Calculated properties

compound; case; method; remark; result
thermal ALD of RuAl on Al/Ru-terminated RuAl(110) from Ru(acac)2(CO)2, then Al(C2H5)3; doses: 10 Pa for 2 s then 100 Pa for 10 s, with 5 s purges, acac: acetylacetonate; a mean-field microkinetic model on optB88-vdW//rev-vdW-DF2 (worse than guessing on published processes); "this model missed its lab check; the model has no sink for the precursor's carbon, so any that stays limits growth; no growth of RuAl, with solid C favoured; that may be false, as this functional puts deposition too far uphill"; "net Al growth per cycle at 400 °C 0.0091 atoms/nm²; net Ru growth per cycle at 400 °C 0.00 atoms/nm²"
SiH2Cl2(a) → SiHCl2(a) + H(a) on Si-terminated NiSi2(111) predosed to a coverage of 15.6 Ni atoms/nm²; periodic surface cell of 1.15 square nanometres; harmonic transition-state theory on RPBE//rev-vdW-DF2; -; "log10 of the site-normalized backward rate constant in s⁻¹ at unit coverages, 300 °C 13.1; log10 of the reactive sticking coefficient at 300 °C 0.0"
amorphous In-Ga-Zn oxide (In:Ga:Zn = 1:1:2); "O atom (bonded to 3 In and 1 Zn; 2.86 Å from the defect) at an O vacancy (charge +2; the missing O was bonded to 2 In and 2 Zn; nearest metals Zn at 1.8 Å, In at 2.3 Å, In at 2.3 Å, Zn at 2.8 Å and Ga at 3.3 Å)"; HSE06 on r2SCAN geometries; "such values missed their lab check; a learned potential made the glass"; ¹⁷O quadrupolar coupling constant C_Q -2.39 MHz
a-In-Ga-Zn-O (In:Ga:Zn = 5:1:6) containing an H_i defect; mean value over samples; DD-PBE0 + transition-state theory with r2SCAN prefactors; "a learned potential made the glass; the activation energy is too high, to judge by measurements"; log10 of the defect diffusion coefficient in cm²/s for charge state +1 at 100 °C -15.5